Calculations on BaSr3S4 (Pm-3m) with PBE+D3 (remark: doubtful) yield a mean atomic volume of 28.4 Å3/atom.